Computed values

Crystal  Symmetry  Functional  Result
lead sesquioxide  P21/c  r2SCAN meta-GGA  C46 4.1 GPa
Sc2PtAg  P4/mmm  r2SCAN meta-GGA  imaginary part of the interband dielectric function at 3 eV 5.5; imaginary part of the interband dielectric function at 5 eV 10
CaAuGa4  Cmcm  r2SCAN meta-GGA  reflectance at 450 nm 66 %; reflectance at 550 nm 69 %; reflectance at 633 nm 69 %; reflectance at 650 nm 69 %
C20H18FeO  P21  r²SCAN+rVV10  density-of-states mass of conduction electrons 5.2 m0; Nc at 300 K 3e+20 per cm³; energy distance from the lowest conduction band to the next 0.00 eV; effective hole mass for density of states calculations 23 m0; effective density of states in the valence band at 300 K 2.8e+21 per cm³; energy separation ΔE to the next valence band 0.00 eV
Ti2PdPtCu2In2  P-4m2  r2SCAN meta-GGA  Ti 3d partial density of states at the Fermi level per eV per Ti atom 1.18; Pd 4d partial density of states at the Fermi level per eV per Pd atom 0.13; Pt 5d partial density of states at the Fermi level per eV per Pt atom 0.24; Cu 3d partial density of states at the Fermi level per eV per Cu atom 0.15; In 5s partial density of states at the Fermi level per eV per In atom 0.013; In 5p partial density of states at the Fermi level per eV per In atom 0.23
VP2O7  C2/c  r²SCAN+U  dNN(P–O) 1.48 Å; dNN(V–O) 1.59 Å
Pd7InP2Te2  I4/mmm  r2SCAN meta-GGA  mean Bader atomic volume of palladium 17.4 Å^3; mean Bader atomic volume of indium 15.0 Å^3; mean Bader atomic volume of phosphorus 16.4 Å^3; mean Bader atomic volume of tellurium 26.3 Å^3
Ca2Mg12Ga7  P-3  r2SCAN meta-GGA  N(EF) 0.34 per eV per atom